We ran r²SCAN+rVV10//rev-vdW-DF2 on the dissociation step *COOH → *CO + *OH on the (10-15) facet of Ru (remark: not checked against measurements) and found that its ΔE_rxn (species adsorbed separately) is -1.35 eV.